We ran r²SCAN on a (11-20) slab of HfZr2N (space group R-3m, #166) (t_film = 9.6 Å) and found that its average distance from each atom to its closest neighbor is 2.409 Å, its z_max − z_min of the slab's atomic positions is 8.043 Å and its shortest interatomic distance d_min is 2.078 Å. When a (100) slab of HfTaC2 (space group P4/nmm, #129) (t_film = 9.6 Å) is calculated with GGA-PBEsol, the electronic density of states near the Fermi level (within about 0.2 eV) is 0.362 states/eV per atom.